Simulation summary

With r²SCAN, we obtain for the interface of GaP on Si(001) a valence band offset (GaP less Si) of -0.71 eV and a conduction band offset (GaP less Si) of 0.36 eV.

Calculations on the interface between Ge and the Si(110) substrate with r²SCAN yield a valence band offset (Ge less Si) of 0.85 eV and a conduction band offset (Ge less Si) of 0.02 eV.